Calculated properties

Na₄Ni₃Pd₃ (No. 8); PBEsol; mean distance from Pd to its 4 nearest neighbours 2.480 Å; mean distance from Ni to its 4 nearest neighbours 2.394 Å
Rb4PdPtSe4 (C2/m); r²SCAN; mean distance from Pd to its 4 nearest neighbours 2.503 Å; mean distance from Pt to its 4 nearest neighbours 2.500 Å
PdTeO₃ (No. 11); r2SCAN+rVV10; mean distance from Pd to its 4 nearest neighbours 2.017 Å